First-principles data

[MS1] tetragonal Ti₂SiC [P4/mmm], -1% uniaxial strain parallel to [100]: mean density of states in a window of roughly ±0.2 eV centred on E_F = 0.151 states/eV per atom, avg. Fermi velocity v_F = 4.196 10⁵ m/s, ΔE vs. the undeformed cell = 1.137 meV per atom, σ_uniaxial (tensile > 0) = -2.470 GPa
[DFT-LDA] monoclinic In₄N₂PSb [Cm]: mean density of states in a window of roughly ±0.2 eV centred on E_F = 0.201 states/eV per atom